Zn₂Fe₃Ho in No. 191; DFT-r2SCAN; isotropic aggregate V_S 2.479 km/s; Θ_D (elastic) 331.0 K
Pd₆VNb in No. 187; DFT-r2SCAN; isotropic aggregate V_S 2.590 km/s; Θ_D (elastic) 351.3 K
FeNi5 in P-62m; DFT-PBEsol; isotropic aggregate V_S 3.215 km/s; Θ_D (elastic) 489.0 K
ordered ScAs₀.₅Sb₀.₅ in No. 123; DFT-r2SCAN; isotropic aggregate V_S 3.093 km/s; Θ_D (elastic) 358.4 K
AlAg₃S₄ in No. 7; PET-OMat-S (machine-learned potential); isotropic aggregate V_S 1.554 km/s; Θ_D (elastic) 185.9 K
ordered Hg₀.₅Mg₀.₂₅Zn₀.₂₅Se in No. 39; PET-MAD-S 1.6 (machine-learned potential); isotropic aggregate V_S 1.689 km/s; Θ_D (elastic) 188.4 K
Co4Al3Si in P4/mmm; DFT (LDA); isotropic aggregate V_S 3.695 km/s; Θ_D (elastic) 558.5 K
HgSrBaGe in No. 215; SevenNet-l3i5 (machine-learned potential); isotropic aggregate V_S 1.361 km/s; Θ_D (elastic) 140.9 K
Y3Co7Pt2 in R-3m; DFT-PBEsol; isotropic aggregate V_S 2.196 km/s; Θ_D (elastic) 299.7 K
FrAg2CuS2 in C2/m; GAM; isotropic aggregate V_S 1.076 km/s; Θ_D (elastic) 110.3 K
MnCo4Pd4 in I4/mmm, on the lattice of MnCo4Ni4; DFT-PBEsol; isotropic aggregate V_S 3.342 km/s; Θ_D (elastic) 509.0 K
LaNa₃As₂ in No. 164; DFT-PBEsol; isotropic aggregate V_S 2.554 km/s; Θ_D (elastic) 293.6 K
ordered YSc₀.₅In₀.₅N₂ in No. 65; DFT-PBEsol; isotropic aggregate V_S 4.337 km/s; Θ_D (elastic) 605.3 K
W2CoPtNi2 in P4mm; DFT-r2SCAN; isotropic aggregate V_S 2.587 km/s; Θ_D (elastic) 365.4 K
VIrRhCo in Pmmm; DFT-HSE06; isotropic aggregate V_S 3.809 km/s; Θ_D (elastic) 542.2 K
NiTiSrAs₂ in No. 5; MACE-MPA-0 (machine-learned potential); isotropic aggregate V_S 1.849 km/s; Θ_D (elastic) 225.9 K